With DFT (r2SCAN), we obtain for Hf3CoSi3 (C2/m) a formation energy of -0.84 eV/atom.